Calculated properties

- C16H11FO4 (space group P-1): r2SCAN+rVV10 energy separation between the two highest valence bands 0.02 eV